(101)-oriented alpha-cristobalite SiO2 with 4.9 Q3 Si-OH surface sites per nm², band of the O-H stretch of weakly hydrogen-bonded OH bonded to Hf (one mode per cell) at the reacting site before the step O-Hf(C5H5)(OH)2* + H2O → O-Hf(OH)3* + CpH (earlier: HfCp(NMe2)3 binds at O-H and loses NMe2 as HNMe2, then H2O replaces the grafted group's NMe2 with OH, releasing HNMe2 (twice)), 1.6 nm² cell by PBEsol → mean bond distance of the stretching bonds 0.984 angstrom